Simulation summary

At the ωB97M-V//ωB97X-D3(BJ) level, the gas-phase dissociative electron attachment e⁻ + PCl2(OtBu) → PCl2⁻ + OtBu (remark: not checked against measurements) shows a thermochemical threshold Eth(0 K) of 2.10 eV.
According to B2GP-PLYP-D3(BJ)//ωB97X-D3(BJ), the gas-phase dissociative electron attachment e⁻ + Mg(EtCp) → Mg + EtCp⁻ (remark: not checked against measurements) has a thermochemical threshold Eth(0 K) of 0.17 eV.